Simulation summary

Q: What does r²SCAN+rVV10 give for ikunolite (Bi4S3) in R-3m, rhombohedral?
A: The mean net atomic charge of Bi from Bader analysis is 0.69 e and the mean net atomic charge of S from Bader analysis is -0.93 e.

Task: estimate the HSE06 result for AuCsCl4 in C2/c, monoclinic.
Answer: calculated VBM–CBM gap 3.0 eV

Q: What does HSE06 give for CaAg6F8 in R-3?
A: The calculated VBM–CBM gap is 2.5 eV.

Q: What does r²SCAN+U give for CaMn2O4 in Cmcm?
A: The density of states effective mass for electrons is 0.88 m_0, the effective density of states for electrons at T = 300 K is 2.1e+19 per cm³, the CB1–CB2 separation within the CBM spin channel is 0.10 eV, the effective mass of holes is 1.0 m_0, the hole DOS effective mass is 5.0 m_0 and the N_V (300 K) is 2.8e+20 per cm³.

Task: estimate the r²SCAN+U+rVV10 shifted to the HSE06 gap result for WRb2OCl5 in I4mm, tetragonal.
Answer: RI (long-wavelength limit) 1.86, high-frequency dielectric constant 3.47, RI at 589 nm 1.93, static electronic birefringence 0.030, refractive-index anisotropy at 589 nm 0.031 and Abbe value 17

Q: What does r²SCAN+U give for Ti2Ba2O5 in Imma, orthorhombic?
A: The calculated E_CBM − E_VBM in the gapped spin channel is 3.12 eV.

Task: estimate the r²SCAN+rVV10 result for C5H7Cl2N5 in Pnma, orthorhombic.
Answer: energy above the hull (EAH) 125 meV atom⁻¹, E_coh per atom 4.57 eV/atom and calculated density 1.73 g/cm³

Q: What does r2SCAN give for RhSrBa2O6 in Fm-3m, cubic?
A: The cell volume per atom is 16 Å3/atom.

Q: What does r2SCAN give for Sn4AgPt3La2 in P-4m2, tetragonal?
A: The interband part of Im ε(ω) at a photon energy of 0.5 eV is 44, the interband part of Im ε(ω) at a photon energy of 0.75 eV is 27, the interband part of Im ε(ω) at a photon energy of 1 eV is 21, the interband part of Im ε(ω) at a photon energy of 1.25 eV is 19, the interband part of Im ε(ω) at a photon energy of 1.5 eV is 16 and the interband part of Im ε(ω) at a photon energy of 2 eV is 17.

Task: estimate the r2SCAN result for TaAlCa2O6 in C2/m, monoclinic.
Answer: mean net atomic charge of Ca from Bader analysis 1.61 e, mean net atomic charge of Al from Bader analysis 2.60 e, mean net atomic charge of Ta from Bader analysis 2.99 e and mean net atomic charge of O from Bader analysis -1.47 e

Task: estimate the r2SCAN result for cubic Laves phase Rh2Ca.
Answer: reflection dip wavelength λ_dip 400 nm and R at the reflectance dip 55 %

Task: estimate the r²SCAN+rVV10 result for Bi5SrO9 in P1, triclinic.
Answer: density of states at the Fermi level 0.047 per eV per atom